Q: What does DD-RSH-CAM give for the point defect K_Si in sinoite (disilicon dinitride oxide)?
A: The shortest K–O separation, defect charge -1 is 2.29 Å, the Δr(K) from the lattice site, q = -1 is 2.58 Å, the shortest K–O separation, defect charge -2 is 2.30 Å, the Δr(K) from the lattice site, q = -2 is 2.19 Å, the shortest K–O separation, defect charge -3 is 2.29 Å and the Δr(K) from the lattice site, q = -3 is 2.12 Å.